According to rev-vdW-DF2, BHN(C(CH3)(NCH3))(CH3) adsorbed on Co(0001) has a shortest bond from adsorbate B to surface Co of 1.94 Å, a shortest bond from adsorbate H to surface Co of 1.74 Å, a shortest bond from adsorbate N to surface Co of 1.95 Å, a shortest bond from adsorbate C to surface Co of 1.99 Å, a B-H bond length within the adsorbate of 1.29 Å and a B-N bond length within the adsorbate of 1.46 Å.

At the rev-vdW-DF2 level, BBB on the Co/Si-terminated (100) surface of CoSi (remark: the surface itself rearranges; an adsorbed atom has sunk below the surface) shows a shortest bond from adsorbate B to surface Co of 1.91 Å, a shortest bond from adsorbate B to surface Si of 2.07 Å and a longest B-B bond length within the adsorbate of 1.72 Å.